Relaxed structures from a DFT study of C on O's site next to Lu on Hf's site in HfO2 (P21/c); on the O site with 3 Hf at a mean 2.08 Å

They can include metastable forms, forms that only their symmetry keeps from distorting, and reference structures, such as a clean host or a free molecule. Many lattices were held, and may come from another functional. Learned potentials proposed many of the starting structures, and made any amorphous part.

A supercell with the defect (1 C, 47 Hf, 1 Lu and 95 O atoms, charge +2, net moment 1 μB), relaxed in HSE06:
144
Lattice="-4.2489 10.3633 -5.2169 4.2489 10.3633 5.2169 11.0918 -5.1816 -5.2374" pbc="T T T"
Hf 7.46 5.376 -8.894
O 6.081 6.547 -7.901
O 6.644 3.856 -7.728
O 6.635 9.036 -7.723
O 8.486 6.115 -7.197
O 8.495 11.231 -7.067
O 8.448 0.869 -7.042
O 3.343 6.006 -7.019
Hf 5.083 10.156 -6.757
Hf 5.038 4.945 -6.711
Hf 7.301 2.386 -6.315
Hf 2.229 7.535 -6.317
Hf 7.292 7.574 -6.304
O 9.023 3.526 -6.16
O 9.021 -1.721 -6.059
O -1.063 8.463 -6.136
O 3.932 8.623 -6.054
O 3.892 3.43 -5.999
O 9.007 8.659 -6.011
O 10.833 1.29 -5.381
O 5.746 11.62 -5.355
O 10.872 11.603 -5.352
O 5.732 1.265 -5.328
O 0.627 6.438 -5.312
O 5.739 6.426 -5.328
O 10.857 6.444 -5.349
O 0.755 11.606 -5.323
O 10.809 -3.925 -5.245
O 6.203 3.917 -5.113
O 1.169 9.098 -5.13
O 6.219 9.099 -5.114
C -1.692 11.195 -4.709
O 8.058 1.755 -4.459
O 8.072 6.859 -4.473
O 2.943 6.89 -4.429
O 2.981 12.097 -4.401
O 8.043 12.061 -4.449
Hf 9.782 2.827 -4.185
Hf -0.411 7.931 -4.225
Hf 9.73 13.135 -4.176
Hf 9.714 -2.339 -4.146
Hf 4.633 2.781 -4.119
Hf 4.661 7.967 -4.146
Hf 9.757 8 -4.144
Hf -0.34 13.211 -4.129
Hf 4.685 13.177 -4.146
O -1.503 10.014 -3.956
Hf 6.878 0.242 -3.724
Hf 11.974 0.213 -3.708
Hf 1.765 5.384 -3.689
Hf 6.874 5.383 -3.706
Hf 12.009 5.397 -3.701
Hf 1.792 10.6 -3.699
Hf 6.863 10.568 -3.697
Hf 11.967 10.594 -3.714
Hf 6.87 15.759 -3.717
O 8.585 -0.824 -3.441
O 3.47 4.293 -3.39
O 8.602 4.312 -3.442
O 3.465 9.474 -3.431
O 8.567 9.467 -3.393
O 3.511 14.7 -3.421
O 8.613 14.682 -3.429
O 10.425 1.352 -2.761
O 5.283 1.31 -2.707
O 0.201 6.537 -2.745
O 5.312 6.501 -2.728
O 10.444 6.524 -2.738
O 0.226 11.741 -2.701
O 5.305 11.685 -2.738
O 10.397 11.714 -2.731
O 5.306 16.877 -2.723
O 0.597 3.909 -2.575
O 0.507 9.054 -2.561
O 5.829 -1.357 -2.533
O 5.79 3.833 -2.5
O 10.915 3.853 -2.537
O 5.778 9.009 -2.512
O 10.895 9.048 -2.518
O 0.691 14.231 -2.497
O 5.806 14.193 -2.513
O 7.617 0.878 -1.834
O 2.482 6.027 -1.798
O 7.634 6.065 -1.825
O 12.758 6.059 -1.82
O 2.485 11.21 -1.804
O 7.603 11.234 -1.802
O 2.47 16.35 -1.753
Hf 9.352 4.975 -1.551
Hf 4.199 10.129 -1.563
Hf 4.364 -0.278 -1.488
Hf -0.931 4.998 -1.549
Hf 4.221 4.959 -1.524
Hf 9.326 10.155 -1.53
Hf -0.875 10.264 -1.516
Hf -0.895 15.316 -1.528
Hf 4.236 15.324 -1.544
Hf 6.49 2.391 -1.091
Hf 11.553 2.372 -1.124
Lu 1.257 2.501 -1.092
Hf 6.447 7.54 -1.102
Hf 1.293 7.562 -1.114
Hf 11.546 7.566 -1.105
Hf 6.424 12.731 -1.087
Hf 1.354 12.759 -1.069
Hf 1.352 17.926 -1.095
O 2.55 0.643 -0.85
O 13.277 3.448 -0.844
O 8.195 3.47 -0.814
O 3.016 8.628 -0.826
O 8.122 8.685 -0.759
O 3.083 13.793 -0.819
O 3.142 3.42 -0.74
O 4.882 6.432 -0.12
O 9.963 6.457 -0.122
O 4.862 11.595 -0.147
O 5.422 3.934 0.135
O 10.501 3.937 0.083
O 0.182 3.978 0.138
O 0.244 9.135 0.085
O 5.317 9.084 0.067
O 10.457 9.12 0.092
O 0.234 14.28 0.11
O 5.364 14.287 0.087
O 0.214 19.461 0.099
O 2.053 6.881 0.776
O 12.262 6.927 0.797
O 7.166 6.951 0.833
O 2.083 12.092 0.813
O 7.128 12.076 0.894
O 2.021 17.422 0.889
Hf 3.754 7.945 1.063
Hf 8.892 8.012 1.088
Hf 3.798 13.182 1.071
Hf 5.937 10.485 1.395
Hf 6.037 5.413 1.539
O 2.564 4.186 1.816
O 2.642 9.492 1.806
O 2.59 14.712 1.753
O 7.7 9.592 1.896
O 4.435 6.513 2.487
O 4.574 11.633 2.48
O 4.964 9.024 2.71
Hf 3.368 10.14 3.689
